The Ta_Ru-C_i pair in hexagonal ruthenium [No. 194] (4.55 Å pair in a 96-site cell, 1 host atom common to both first shells, C–Ru coordination number 6) was studied in PBEsol on rescaled r²SCAN geometries (remark: not checked against measurements; may not be converged with the k-mesh), where its Eb (positive if bound) equals -0.001 eV.
Within RPBE on rescaled r²SCAN geometries, interstitial B paired with interstitial H in cubic molybdenum [No. 229] (supercell of 108 sites, pair distance 3.60 Å, 1 shared host neighbour, B with 6 and H with 4 neighbouring Mo) (remark: not checked against measurements) is found to have an Eb (positive if bound) of 0.082 eV.
The Mn_Cu–Ru_Cu defect pair in cubic copper [No. 225] (108-site supercell, 4.39 Å apart on lattice sites 4.37 Å apart, 2 shared host neighbours, parallel moments) was studied in RPBE on rescaled r²SCAN geometries (remark: the same calculation in r2SCAN missed its lab check on indium's pairs in Cu and Ag), where its Eb (positive if bound) equals 0.049 eV.
Within PBEsol on rescaled r²SCAN geometries, a pair of substitutional titanium atoms on the Co sublattice of cubic cobalt [No. 225] (108-site supercell, 4.29 Å apart on lattice sites 4.30 Å apart, 2 shared host neighbours, parallel moments) (remark: the same calculation in r2SCAN missed its lab check on indium's pairs in Cu and Ag) is found to have an Eb (positive if bound) of -0.030 eV.
Within RPBE on rescaled r²SCAN geometries, the Al_Rh-H_i pair in cubic rhodium [No. 225] (cell with 108 lattice sites, defect–defect distance 3.30 Å, 3 bridging host atoms, H 6-fold coordinated to Rh) (remark: not checked against measurements) is found to have an Eb (positive if bound) of 0.049 eV.